Computed values

DFT-r2SCAN predicts that W2TiRuO8 [P2/m, monoclinic] ((001) plane strained biaxially by +3%) has an electronic density of states near the Fermi level (within about 0.4 eV) of 0.446 states/eV per atom.